HSE06 run on Hg2CdTe3 in Cc, No. 9 finished: computed smallest direct band-gap energy E_g,dir = 0.41 eV